harmonic transition-state theory on r2SCAN+rVV10//rev-vdW-DF2 run on reaction MoO2(CH3)I* + H* → MoO2I* + CH4* on the Mo(321) surface (remark: the same calculation in rev-vdW-DF2 missed its lab check on barriers; only an estimate, as no saddle converged) finished: log10 k_fwd (s⁻¹ per site, unit coverages) at 200 °C = -2.1, log10 k_fwd (s⁻¹ per site, unit coverages) at 300 °C = 0.6, log10 k_fwd (s⁻¹ per site, unit coverages) at 400 °C = 2.6, log10 of the backward rate constant in site⁻¹ s⁻¹ at 300 °C and unit coverages = 5.9